HSE06 on r²SCAN geometries run on InGaZnO₄ with an amorphous structure, In atom (neighbours O at 2.06, 2.13, 2.17, 2.19, 2.21 and 2.43 Å; nearest metal Ga at 3.02 Å; 4.19 Å from the defect) at an O vacancy (charge +1; the missing O was bonded to 1 Ga and 3 Zn; nearest metals Ga at 1.6 Å, Zn at 2.0 Å, Zn at 2.7 Å, Zn at 2.8 Å and Ga at 3.6 Å) (remark: a learned potential made the glass; this form is never the stable one in HSE06) finished: s-orbital spin population in the atom's PAW sphere = 0.001 electrons, on-site p spin magnetisation within the PAW radius = 0.000 electrons, d-projected spin population within the atomic PAW sphere = 0.000 electrons